DFT results

[MS2] ordered In₀.₅Al₀.₅N (Pm), substitutional silicon on the nitrogen site (site 3 of 8), 1 in 16: calculated energy gap between occupied and unoccupied states = 0.000 eV
[HISS+SOC] RbNa4I5 (C2/m), (110) surface, 8.8 Å film: calculated minimum direct band gap = 4.492 eV
[HSE] GeLa₃N, (100) surface slab, about 10 Å thick (on the ordered crystal's own axes), with Gd for the outermost La: electron work function = 2.35 eV
[HSE] BrCs (P6₃/mmc), (112̄0) facet, 12.4 Å film: calculated minimum direct band gap = 4.658 eV; vs observed: bulk BrCs (Pm-3m): band gap = 7.3 eV
[r2SCAN+SOC] N₃NbTa₅ (R3), substitutional titanium on the tantalum site (site 3 of 3), 1 in 20: near-Fermi-level density of states (DOS, window half-width ≈ 0.4 eV) = 0.405 states/eV per atom
[vdW-DF-C09] BaHfS₃ (R3̄c), (101̄0) facet, 4.1 Å film: electron affinity (EA) = 3.46 eV
[r²SCAN] Pt₂PuSi₂ (P4/nmm), (100) facet, 4.2 Å film (remark: not the ground state; doubtful: it includes the strain energy of another functional's geometry): E_surf = 1.43 J m⁻²
[HSE03] ordered Mg₀.₅Hg₀.₅Se (Cm), (010) facet, 8.6 Å film: calculated minimum direct band gap = 2.118 eV